DFT results

crystal, symmetry, system, method, γ_surf [J m⁻²]
Sc5AuAl4, P4/mmm, "(110) surface, 7.1 Å film", PET-OMAD-S (machine-learned potential), 1.4